Simulation summary

With DFT-r2SCAN, we obtain for substitutional Ti solute on the In site at a coherent (111) twin boundary in cubic InAs (F4̄3m, No. 216) (twinned by rotation, not reflection, net charge +1) (remark: not checked against measurements) a dopant segregation energy at the site closest to the fault plane, taken from the side of the polar fault with the lower dopant energy, negative values meaning segregation is favored of -0.043 eV.
Calculations on substitutional Ge solute on the B site at a coherent (111) twin boundary in cubic BP (F4̄3m, No. 216) (twinned by rotation, not reflection, net charge +1) with HSE06 on r²SCAN geometries (VASP) (remark: not checked against measurements; uncertain by about 0.005 eV from the potential step across the fault) yield a dopant segregation energy at the site closest to the fault plane, taken from the side of the polar fault with the lower dopant energy, negative values meaning segregation is favored of -0.080 eV.
Calculations on substitutional Nb on the W site at the maximum of the generalized stacking fault energy (GSFE) curve for 1/2[111̄] slip on the (112) plane in cubic W (Im3̄m, No. 229) with DFT-r2SCAN (remark: not checked against measurements) yield a segregation energy at the site closest to the fault plane (negative = bound) of -0.037 eV.
With HSE06 on r²SCAN geometries, we obtain for Si on Ga's site at the prismatic stacking fault on (11-20) in GaN (P63mc) (with a shift of 1/2[1-101], charge +1) (remark: not checked against measurements) a segregation energy at the site closest to the fault plane (negative = bound) of 0.017 eV and a minimum segregation energy among sites near the fault, negative if attractive of -0.208 eV.